Simulation summary

Formula & Symmetry & System & Functional & Remark & Mean density of states in a window of roughly ±0.4 eV centred on E_F [states/eV per atom] \\
\hline
Ti2WNbO8 & Immm & - & revPBE & doubtful: the average over energy may be far from the value at the Fermi level itself, and can even change the other way & 0.496 \\
NiAs-type CuSn & P63/mmc & neutral H at an interstitial site, 32 atoms per supercell & PBE+D3(BJ) & - & 0.305 \\
NbTiN2 & P4/mmm & - & PBE & - & 0.462 \\
VWS4 & Pmmn & - & PBE+SOC & - & 0.450 \\
ordered Hf0.2Ti0.8N & R-3m & C incorporated on the N sublattice (site 3 of 3), 20% C doping & LAK & - & 0.363 \\
Si2CGe & Pmm2 & neutral Ge self-interstitial, 32 atoms per supercell & rev-vdW-DF2 & - & 0.153 \\
fcc iridium & Fm-3m & neutral H at an interstitial site, 36 atoms per supercell & AM05 & - & 0.957 \\
AlMgB4 & Immm & - & rev-vdW-DF2 & - & 0.135 \\
PtIrSi2 & P21/m & Ag incorporated on the Ir sublattice, 1 out of 8 & PBEsol & - & 0.189 \\
AlNaSi & P4/nmm & Mg incorporated on the Na sublattice, 6.25% Mg doping & r²SCAN & - & 0.117 \\
CuAl & P-1 & - & PBEsol & - & 0.209 \\
CdSnHg2TeS3 & I4/mmm & - & PBEsol & doubtful & 0.248 \\
TiTaAl6 & P4/mmm & neutral Ta vacancy, 32-atom cell & WC & - & 0.323 \\
MoTaS2Se2 & P3m1 & neutral Se antisite on the Mo site, 24 atoms per supercell & optB88-vdW & - & 0.499 \\
MoNbS2Se2 & P3m1 & neutral Se vacancy (site 2 of 4), 36 atoms per supercell & optB88-vdW & - & 0.471 \\
Mo6GaAl & Pm-3 & neutral Al-on-Ga antisite, 32-atom cell & PBEsol & - & 0.434 \\
alpha-zirconium & - & - & r²SCAN+rVV10 & - & 1.028 \\
NbSn3S6Se2 & P-3m1 & I substituting for Se, 1 in 6 & optB88-vdW & - & 0.297 \\
ZnSnBi2 & R3m & neutral Sn vacancy, 28-atom cell & PBE & - & 0.375 \\
AlCuNi & Imm2 & neutral Al vacancy, 27 atoms per supercell & PBE & - & 0.439 \\
Cu2Ca3O4Cl2 & I4/mmm & neutral O vacancy, 44 atoms per supercell & r²SCAN+D4 & - & 0.123 \\
SnGeSi & P-3m1 & Ga incorporated on the Si sublattice, 1 out of 8 & PBEsol & - & 0.131 \\
GaIn2AsP2 & P4mm & - & PBE+D4 & - & 0.377 \\
Ti3InN4 & Pm-3m & C substituting for N (next to 6 Ti), 1 in 16 & PBE & - & 0.436 \\